Simulation summary

compound, space group, system, method, remark, calculated E_g [eV], measured
TiPtHg, P4/nmm, on the lattice of TiPtAu, hybrid DFT (HSE06), -, 0.00, -
ordered NbSe1.75S0.25, R3m, -, HSE06+D3(BJ), -, 0.00, -
iridium palladium germanide (IrPdGe4), P4/mmm, on the lattice of IrNiGe4, SCAN, -, 0.00, -
cobalt germanide (CoGe2), Cmce, -, HISS, -, 0.00, "CoGe2 (phase not stated): band gap = 0 eV (metallic, no gap)"
beryllium zinc iodide (BeZnI4), I222, -, HSE06+D3, -, 4.32, -
ZrZnAg, P4/nmm, -, r2SCAN+SOC, -, 0.00, -
indium aluminum gallium sulfide (In2AlGaS4), C2, -, GW (G0W0@r2SCAN), -, 1.09, -
Hf-Nb-V-In compound Hf6Nb2VIn3, Cmmm, -, hybrid DFT (HSE06), -, 0.00, -
Lu-Al compound Lu3Al, Pm-3m, -, hybrid DFT (HSE06), -, 0.00, -
LuAlTa2O8, Imm2, on the lattice of ScAlTa2O8, hybrid DFT (HSE06), -, 4.48, -
lead calcium tin telluride (Pb2CaSnTe4), P2/m, -, HISS+SOC, -, 0.17, -
Mn-Co-Al compound MnCoAl, P4/nmm, -, HSE12, doubtful: it relaxed to a cell whose proportions differ from the given one's by over 8%, 0.00, -
cesium thallium indium telluride (Cs2TlInTe2), Pm, 1 + 1 superlattice, hybrid DFT (HSE06), -, 1.75, -
sodium scandium indium chloride (NaScIn2Cl6), R3, -, rev-vdW-DF2, doubtful, 3.01, -
Fe-Al compound Fe7Al2, P-3m1, "+3.6% biaxial strain in the (0001) plane, other dimensions held", DFT (r2SCAN), -, 0.00, -
MgSnF6, R-3, -, evGW0@r2SCAN, -, 10.61, -
scandium hafnium nitride (ScHf3N4), Pm-3m, -, HISS, -, 0.00, -
LaEuPo2, P4/mmm, -, hybrid DFT (HSE06), -, 0.00, -
CH4, C2/c, at 2 GPa, HSE06+D3, -, 9.55, -
Fr2NbSeBr5, I4mm, -, PBEsol+SOC, -, 1.25, -
TlAsF6, R-3m, on the lattice of TlSbF6, r2SCAN0, -, 7.54, -
SrRhZn, P-6m2, -, PBEsol+DMFT, -, 0.00, -
Ti4PAsBiSb, P2/m, -3% biaxial strain in the (001) plane, hybrid DFT (HSE06), -, 0.00, -
BaAu2SiTe3Se, P1, +0.8% uniaxial strain along [100], DD-r2SCANH, -, 1.72, -